MgCN2 (space group R-3m, rhombohedral), tantalum-for-magnesium substitution, sublattice concentration 1/16 / SCAN0 / computed maximum gap around the Fermi energy: 3.136 eV / computed HOMO-LUMO energy gap ΔEHL: 2.651 eV / net spin magnetic moment per cell: 3 μB / maximum local spin moment: 1.909 μB
Al7AuSr2 (space group P4mm, tetragonal), gallium-for-aluminum substitution (site 1 of 5), sublattice concentration 1/28 / GGA-PBEsol / substitutional energy: -0.33 eV
SnGe (space group Pmma, orthorhombic) / GGA-PBEsol / atomic volume: 28.6 Å³ per atom
Ca6Pt5Ag (space group Cmmm), (010) surface, 22.0 Å film / r²SCAN / average nearest-neighbor distance: 2.958 Å / z_max − z_min of the slab's atomic positions: 20.02 Å / smallest interatomic separation: 2.854 Å